Compound, Symmetry, Case, Theory, Result
scandium(III) telluride, No. 70, "(001) surface plane, 12.2 Å film", HISS, calculated E_gap 1.6 eV
V2Ga2O7, No. 12, "(110) surface plane, 4.9 Å film", PBEsol, net magnetic moment μ 0.2 μB/atom